First-principles data

an optimally tuned hybrid (PBE-based) gives tetragonal thallium indium diselenide a tuned share of exact exchange at short range of 26.4 % and a spread of the Wannier function that it's tuned on of 3.31 Å².

an optimally tuned hybrid (PBE-based) gives Sr3Ga2O6 [P21] a tuned share of exact exchange at short range of 28.2 % and a spread of the Wannier function that it's tuned on of 1.23 Å².

an optimally tuned hybrid (PBE-based) predicts that RbSbSe2 [P-1] has a tuned share of exact exchange at short range of 31.7 % and a spread of the Wannier function that it's tuned on of 2.55 Å².

an optimally tuned hybrid (PBE-based) predicts that LiCuCl4 [P21/c, no. 14] has a tuned share of exact exchange at short range of 37.0 % and a spread of the Wannier function that it's tuned on of 1.26 Å².